Calculations on an O atom (neighbours Zn at 1.96 Å (which has 4 O), In at 2.04 Å (5 O), In at 2.10 Å (6 O); 2.44 Å from the defect) at interstitial H (charge 0; as H on metal; nearest metals Zn at 1.7 Å, In at 2.6 Å, In at 2.7 Å, Zn at 3.0 Å and Ga at 3.0 Å) in amorphous In-Ga-Zn oxide (In:Ga:Zn = 3:1:2) with r2SCAN (remark: a learned potential made the glass; the structure isn't a minimum in HSE06; this form is never the stable one in HSE06) yield a net s spin on the atom (in its PAW sphere) of 0.007 electrons and a net p spin on the atom (in its PAW sphere) of 0.080 electrons.
Calculations on antimony substituting for silicon (Sb(Si)) in alpha-trisilicon tetranitride (substitutional on Wyckoff letter c (multiplicity 6), nitrogen coordination number 4, mean neighbour distance 1.74 Å) with DD-RSH-CAM (remark: this charge state isn't settled) yield a distance from the Sb atom to its nearest neighbour, N (charge +1) of 1.91 Å, a displacement of the Sb atom from the lattice site (charge +1) of 0.09 Å, a distance from the Sb atom to its nearest neighbour, N (charge -1) of 2.05 Å, a displacement of the Sb atom from the lattice site (charge -1) of 1.66 Å, a distance from the Sb atom to its nearest neighbour, N (charge -2) of 2.06 Å and a displacement of the Sb atom from the lattice site (charge -2) of 1.71 Å.
With r2SCAN, we obtain for O-covered PtSi(010) (MnP structure type), 8.2 O atoms nm⁻², random deposition followed by annealing (averaged over 2 configurations, surface cell area 134 Å²) (remark: not checked against measurements) a fraction of reflected electrons that keep their in-plane wavevector of 0.52 and a fraction of electrons reflected into another band of 0.45.
Calculations on the formation of Rh(CO)4 and CH4 from RhH(CO)4 and CH3 via gas-phase abstraction with PBE0-D3(BJ)//ωB97X-D3(BJ) (remark: the same calculation in ωB97M-V missed its lab check on activation energies) yield an activation enthalpy at 298 K (from separated reactants, doublet path) of -6.3 kJ/mol.
Calculations on the gas-phase dissociation AlMe(AsH3) → Al(AsH3) + CH3 with B2GP-PLYP-D3(BJ)//ωB97X-D3(BJ) (remark: not checked against measurements) yield a bond dissociation energy at 0 K of 2.84 eV.
With PBEsol, we obtain for the band of the symmetric Si-F stretch of F bonded to Si (one mode per cell) on amorphous SiO2 with 4.1 F per nm² (1.5 nm² cell) (remark: not checked against measurements; one small patch, and a learned potential made the glass) an infrared intensity (per cell, field normal to the surface) of 3.8 km/mol.
Calculations on aniline adsorbed on hydroxylated monoclinic HfO2(-111), with 2.3 terminal OH and 2.3 bridging OH per nm² (intact molecule, surface coverage 0.76 nm^-2) with r²SCAN+rVV10 yield a net Bader charge on the adsorbate of 0.06 e and a vacuum level shift on adsorption of -0.56 eV.
With transition-state theory on ωB97M-V//PBE0-D3(BJ), we obtain for the gas-phase reaction MoEt6 → MoHEt5 + C2H4 (remark: not checked against measurements) a log10 of the high-pressure rate constant in s⁻¹ (200 °C) of 4.5, a log10 of the high-pressure rate constant in s⁻¹ (300 °C) of 6.1 and a log10 of the high-pressure rate constant in s⁻¹ (400 °C) of 7.3.
With PBEsol, we obtain for the antipolar Pbca phase of ZrO2 with Sr substituted on 3.12% of the cation sites and 1.56% of the O sites vacant for charge compensation (coherent with the (001) plane of the polar phase at -1% biaxial strain, in its own most stable orientation, one SQS supercell (Zr31SrO63)) (remark: not checked against measurements) a shortest edge of the pseudocubic cell of 5.005 Å, a middle edge of the pseudocubic cell of 5.123 Å and a longest edge of the pseudocubic cell of 5.214 Å.
Calculations on rutile TiO2 with 2 Ge for Ti in 8 formula units (one quasi-random cell, stress-free, space group Cm, the ideal rutile cell's axes a ≤ b, single domain at 0 K and fixed strain) with r²SCAN+rVV10 with its own Born charges and ε∞ (remark: this method missed its lab check; a very soft mode makes the permittivity uncertain along one axis; functionals disagree on whether it's polar; undoped rutile TiO2 comes out much too soft) yield a static permittivity along a of 270, a static permittivity along b of 270 and a static permittivity along c of 64.4.
Calculations on the reaction Ir(C2H4)2(Cp)* + H* → Ir(C2H4)2* + CpH* on Ir(211) with optB88-vdW//rev-vdW-DF2 (remark: the same calculation in rev-vdW-DF2 missed its lab check; the path may rise further; a lower path, on which other bonds change too, may exist; only an estimate, as no saddle converged) yield an activation barrier from the separately adsorbed reactants of 1.12 eV.
Calculations on InAs:Te (F-43m, N_Te = 5.6×10²⁰ cm⁻³, 3.12% of As sites) (without spin-orbit coupling, r2SCAN+rVV10 cell size and shape kept as before doping, periodically spaced neutral dopants) with LAK on r²SCAN geometries (remark: not checked against measurements) yield a number of free electrons per dopant of 1.